[r2SCAN] Ge2 Na4 Se1 in Fd-3m: calculated density = 2.78 g/cm³, energy relative to competing phases = 68 meV atom⁻¹, cohesive energy = 2.69 eV/atom
[vdW-DF-cx] Si1 W2 in P4/nmm: formation energy per atom = -0.18 eV/atom
[r2SCAN] (110) Ca4 Na2 O4 Sn3 Sr5 surface in Cmmm (remark: on (110), N next to Ca and Sr, H to O): EFS(NH3 dissociation, adjacent fragments, r²SCAN) = -0.83 eV
[r2SCAN+rVV10] B2 F6 Te1 in P31: formation energy per atom = -2.65 eV/atom
[r2SCAN+rVV10] Cs2 Sn2 Te3 in I213: formation energy per atom = -0.65 eV/atom
[r2SCAN] N30 O5 Sc34 Sr1 in I4/m: compression modulus = 205 GPa
[HSE06] Bi1 I1 Te3 V2 in P3m1: theoretical direct gap Eg^dir = 1.76 eV
[HSE06 with spin-orbit coupling] Ba3 S1 Si4 in I4/mcm: offset of the lowest direct bandgap above the fundamental bandgap (HSE06 hybrid functional with spin–orbit interaction) = 0.00 eV, HSE06 band gap reduction due to spin-orbit coupling = 0.00 eV
[HSE06] Bi2 Br2 Cu1 La1 O4 in C222: magnetic moment per atom = 0.00 μB per atom
[r2SCAN] Ba3 Be1 O4 in R-3c: formation energy per atom = -2.86 eV/atom
[r2SCAN+rVV10] (01-12) Be1 F4 Mg1 surface in P3121: ionisation energy = 9.48 eV
[HSE06] NH4CsAg2Cd2I8 in P222: theoretical direct gap Eg^dir = 3.45 eV